Simulation summary

* monoclinic ZrTl4Te4(110) (C2/m, monoclinic), t_film = 12.1 Å: r2SCAN+rVV10 calculated VBM–CBM gap 1.00 eV
* HfTaAl4 (F-43m): revTPSS density of states N(E) averaged over approximately EF ± 0.4 eV 0.461 states/eV per atom
* tetragonal Au3Hf2(100) (P4/nmm, tetragonal), t_film = 5.3 Å: TM (remark: doubtful: it includes the strain energy of another functional's geometry) specific surface energy 2.30 J/m²
* TaIr2Cu (I4/mmm), neutral Cu vacancy, 32-atom cell, from the pure elements: MACE-MPA-0 (machine-learned potential) defect formation enthalpy ΔHf 1.17 eV
* hexagonal LaKO2 (P6_3/mmc, hexagonal), Sr(K), 1/8 substitution: r2SCAN+D3(BJ)-ATM (remark: doubtful) cell spin magnetic moment 0.000 Bohr magnetons, maximum atom-resolved spin moment 0.000 Bohr magnetons
* tetragonal BeGeSb2 (I-42d, tetragonal): PET-OMat-S (machine-learned potential) GH 32.71 GPa, E_VRH 81.09 GPa, c11 82.39 GPa, c12 38.49 GPa, c13 35.38 GPa, c33 83.69 GPa
* NbW3S3Se5 (Pm), neutral S vacancy (site 3 of 3), 24-atom cell, from the pure elements: r2SCAN+SOC (remark: doubtful: it includes the strain energy of another functional's geometry) defect formation enthalpy ΔHf 3.54 eV
* Co5Si3 (Cmmm): DFT (PBEsol) formation energy -0.58 eV/atom
* B5P2AsSb2 (P1): DFT (PBEsol) effective mass of electrons 0.29 m0
* tetragonal WTa2O6 (P4_2/mnm, tetragonal): HSE06 hybrid DFT (remark: doubtful) calculated lowest direct bandgap 0.340 eV
* rhombohedral TiCl2 (R3m, rhombohedral), ultrathin sheet, N = 3 layers: r2SCAN+D3(BJ) calculated lowest direct bandgap 1.156 eV
* Zr2Nb (P4/nmm), (100) surface, 8.3 Å film: WC density of states N(E) averaged over approximately EF ± 0.2 eV 1.443 states/eV per atom
* Mg4IrNiIn2 (P-6m2): DFT-LDA (remark: doubtful: it includes the strain energy of another functional's geometry) formation energy -0.26 eV/atom
* triclinic Zn2CdMg2Se5 (P1, triclinic), Zn(Se)^0 (next to 1 Cd and 3 Mg), 30-atom host supercell: r2SCAN meta-GGA maximum atom-resolved spin moment 0.284 Bohr magnetons
* orthorhombic Cu5Pd6Ge(010) (Cmmm, orthorhombic), t_film = 18.9 Å: HSE06 hybrid DFT (remark: doubtful: it includes the strain energy of another functional's geometry) specific surface energy 1.40 J/m²
* trigonal AlAg7Au3 (P3, trigonal), Vac(Au)^0, 33-atom host supercell: r2SCAN meta-GGA mean outward NN displacement Δr around the defect -0.048 Å, largest displacement magnitude among host-lattice atoms 0.109 Å